Simulation summary

[r2SCAN ΔSCF on r2SCAN+rVV10 geometries] amorphous InGaZnO4 with 6.9 OH groups/nm², surface Zn atom (bonded to 3 O, and to O of the adsorbate; 1.1 Å below the adsorbate-free surface's top heavy atom) beside the adsorbed product of the step O-ZnEt* + H2O → O-Zn(OH)* + C2H6 (earlier: ZnEt2 binds at O-H and loses Et as C2H6), adsorbed at a surface density of 0.86 × 10¹⁴ per cm² (remark: its lab check passed, but had no case like this; one small patch, and a learned potential made the glass; the surface is metastable, as it has a lower form; the product may have lower forms): core-level Zn 2p3/2 binding-energy shift (relative to the substrate's own line) = 0.36 eV, initial-state part of the Zn 2p3/2 shift (relative to the substrate's own line) = -0.09 eV, final-state (screening) part of the Zn 2p3/2 shift (relative to the substrate's own line) = 0.45 eV